Task: estimate the r²SCAN result for Cu14AuAl (Amm2, #38).
Answer: principal component of the electric field gradient at the aluminum site 0.57 ×10²¹ V/m², Al-site field-gradient asymmetry parameter 0.59, unsigned quadrupole coupling constant (QCC) of Al 2.02 MHz and max. NQR freq. (Al) 0.572 MHz

Q: What does r²SCAN give for yttrium(III) selenate (R-3c, #167)?
A: The principal component of the electric field gradient at the yttrium site is 0.79 ×10²¹ V/m², the Y-site field-gradient asymmetry parameter is 0.00, the principal component of the electric field gradient at the selenium site is 1.50 ×10²¹ V/m² and the Se-site field-gradient asymmetry parameter is 0.22.

Q: What does r²SCAN give for Zr4Fe2Ga5 (P2/m, #10)?
A: The principal component of the electric field gradient at the iron site is 5.16 ×10²¹ V/m² and the Fe-site field-gradient asymmetry parameter is 0.37.

Task: estimate the r²SCAN result for TiPd4Au (Cmme, #67).
Answer: principal component of the electric field gradient at the titanium site 1.43 ×10²¹ V/m², Ti-site field-gradient asymmetry parameter 0.02, unsigned quadrupole coupling constant (QCC) of Ti 8.54 MHz and max. NQR freq. (Ti) 1.83 MHz

Task: estimate the r²SCAN result for Sr2Ag3Sn (Pmc21, #26).
Answer: principal component of the electric field gradient at the tin site 5.40 ×10²¹ V/m² and Sn-site field-gradient asymmetry parameter 0.75

Task: estimate the r2SCAN+rVV10 result for SrGdAgTe2Se (Cmcm).
Answer: principal component of the electric field gradient at the silver site -0.95 ×10²¹ V/m², Ag-site field-gradient asymmetry parameter 0.92, principal component of the electric field gradient at the strontium site -1.48 ×10²¹ V/m², Sr-site field-gradient asymmetry parameter 0.06, unsigned quadrupole coupling constant (QCC) of Sr 10.9 MHz and max. NQR freq. (Sr) 1.82 MHz

Q: What does r²SCAN give for chromium mononitride (P-6m2, #187)?
A: The principal component of the electric field gradient at the chromium site is 1.93 ×10²¹ V/m², the Cr-site field-gradient asymmetry parameter is 0.84, the unsigned quadrupole coupling constant (QCC) of Cr is 7.01 MHz, the max. NQR freq. (Cr) is 3.90 MHz, the principal component of the electric field gradient at the nitrogen site is 0.17 ×10²¹ V/m² and the N-site field-gradient asymmetry parameter is 0.91.

Q: What does r²SCAN give for LaPdZn2Si (Imm2, #44)?
A: The principal component of the electric field gradient at the lanthanum site is -4.14 ×10²¹ V/m², the La-site field-gradient asymmetry parameter is 0.80, the unsigned quadrupole coupling constant (QCC) of La is 20.6 MHz, the max. NQR freq. (La) is 4.12 MHz, the principal component of the electric field gradient at the palladium site is -4.89 ×10²¹ V/m² and the Pd-site field-gradient asymmetry parameter is 0.48.